Simulation summary

Formula & Symmetry & System & Functional & Result \\
\hline
CdCN2 & R-3m & +1.2% shear strain between [11-20] and [1-100] & r2SCAN+D3(BJ) & low-frequency dielectric constant 10.7 \\
Au4CaInZn & I-4m2 & - & DFT (PBEsol) & electronic DOS in a window of about ±0.2 eV centered on the Fermi energy 0.368 states/eV per atom; modulus of rigidity (Hill average) 23.62 GPa; Hill-averaged Young's modulus 65.95 GPa; stiffness matrix element C11 140.0 GPa; stiffness matrix element C12 104.6 GPa; stiffness matrix element C13 71.63 GPa \\
BaO6SrWZn & F-43m & - & HSE06 hybrid DFT & ΔEf -2.49 eV atom⁻¹ \\
CuMgSr2 & Cmmm & - & PET-MAD-S 1.6 (machine-learned potential) & atomic volume 31.4 A^3/atom \\
SiTi2Zn & P4/mmm & - & DFT-LDA & ΔEf -0.46 eV atom⁻¹ \\
AlTa2Zn & Amm2 & - & PET-MAD-S 1.6 (machine-learned potential) & modulus of rigidity (Hill average) 55.58 GPa; Hill-averaged Young's modulus 149.2 GPa; ν_VRH 0.342; polycrystalline longitudinal sound velocity 4.448 km/s; shear sound speed (polycrystalline) 2.178 km/s; ΘD (elastic) 288.5 K \\
ordered Mg0.4Zn0.2Cd0.4O & Imm2 & - & r2SCAN+rVV10 & ΔEf -1.94 eV atom⁻¹ \\
HfO8PbZr2 & I-42m & under an applied pressure of 7.5 GPa & DFT (PBEsol) & low-frequency dielectric constant 45.1 \\